First-principles data

With DFT (PBEsol), we obtain for the (101) surface plane of ScSrAs [P4/nmm] (11.6 Å thick layer) a work function φ of 3.51 eV. With AM05, we obtain for a (010) film of Mg2ZnSi (about 8 Å thick (on the ordered crystal's own axes), with Cd for the outermost Mg) a work function φ of 4.22 eV. With DFT-LDA, we obtain for the (110) surface plane of CrN [I4/m] (15.9 Å thick layer) a work function φ of 5.08 eV. Calculations on the (001) surface plane of InCu5Au6 [P2/m] (19.9 Å thick layer) with HSE06 hybrid DFT (remark: doubtful: the differences between the cells may be largely numerical noise or rounding) yield a work function φ of 4.87 eV. With SG4, we obtain for a (110) slab of PdPtMo (thickness: approx. 11 Å, indexing: ordered cell) a work function φ of 5.06 eV. Calculations on a (101) slab of Ca4Sr3 (film thickness ~9 Å, {710}-oriented with respect to the parent cubic axes, Ba in place of the outermost Ca) with r2SCAN meta-GGA yield a work function φ of 2.41 eV. Calculations on the (110) surface plane of SnCu2LaSb [P4/nmm] (8.8 Å thick layer) with BEEF-vdW (remark: doubtful: the cells may differ in a second way, such as a distortion that only some of them made, so their differences needn't come from the stated change) yield a work function φ of 3.99 eV. Calculations on the (100) surface of Nb3MoCN2 [Immm] (6.5 Å film) with WC yield a work function φ of 3.20 eV. Calculations on a (010) slab of Al3Au2NiZrSc2 (film thickness ca. 12 Å, Miller–Bravais indices {10-10} in the hexagonal parent, Hg substitution at the outermost Au positions) with r2SCAN meta-GGA yield a work function φ of 3.86 eV. With GAM, we obtain for the (10-10) surface plane of Au2U [P6/mmm] (16.6 Å thick layer) (remark: not the ground state; doubtful) a work function φ of 4.50 eV. Calculations on the (11-20) surface plane of TiHfN2 [R-3m] (4.6 Å thick layer) with HSE06 hybrid DFT yield a work function φ of 3.19 eV. With SCAN, we obtain for the (110) surface plane of WNbGe4 [C2/m] (9.3 Å thick layer) a work function φ of 4.90 eV. Calculations on the (100) surface plane of AlCuCo [P21/m] (7.7 Å thick layer) with DFT-LDA yield a work function φ of 4.38 eV. Calculations on the (10-10) surface plane of AlFe3Y2 [P63/mmc] (4.5 Å thick layer) with PBEsol+SOC yield a work function φ of 2.95 eV. Calculations on the (110) surface plane of Sn5Te6 [C2/m] (12.4 Å thick layer) with WC yield a work function φ of 4.56 eV. With r2SCAN+D3(BJ)-ATM, we obtain for the (11-20) surface plane of Al2MoZr3N2 [P3m1] (7.9 Å thick layer) a work function φ of 3.17 eV.